First-principles data

DFT (LDA) predicts that tetragonal Li₃PS₂Se₂ (P-42₁m, tetragonal) (Cmm2 order with 29% unlike pairs) (remark: doubtful: the cells may differ in a second way, such as a distortion that only some of them made, so their differences needn't come from the stated change) has an energy difference ΔE with respect to the Fmm2 ordered configuration of -3.497 meV/atom. DFT (PBEsol) gives orthorhombic Na₄Mg₂SeS₃ (Amm2, orthorhombic) an energy difference ΔE with respect to the Fmm2 ordered configuration of 1.378 meV/atom. r2SCAN+rVV10 gives In2Al2As3P (Pmm2) (remark: doubtful: it includes the strain energy of another functional's geometry) an energy difference ΔE with respect to the Fmm2 ordered configuration of 0.204 meV/atom. DFT (r2SCAN) predicts that orthorhombic Mg₆As₂BiSb (Ama2, orthorhombic) (remark: doubtful: it includes the strain energy of another functional's geometry) has an energy difference ΔE with respect to the Fmm2 ordered configuration of 5.729 meV/atom. DFT (PBE) gives Na3PS2Se2 (P21) (remark: doubtful: it includes the strain energy of another functional's geometry) an energy difference ΔE with respect to the Fmm2 ordered configuration of 5.395 meV/atom. DFT (PBEsol) gives monoclinic InGaAl₂As₂Sb₂ (Pm, monoclinic) (remark: doubtful: it includes the strain energy of another functional's geometry) an energy difference ΔE with respect to the Fmm2 ordered configuration of 4.937 meV/atom. DFT (PBEsol) gives orthorhombic Ga₄TeSeS₂ (Amm2, orthorhombic) an energy difference ΔE with respect to the Fmm2 ordered configuration of -8.949 meV/atom. DFT (LDA) gives Ga2Al2PN3 (Amm2) (Ama2 order) (remark: doubtful: it includes the strain energy of another functional's geometry) an energy difference ΔE with respect to the Fmm2 ordered configuration of 80.81 meV/atom.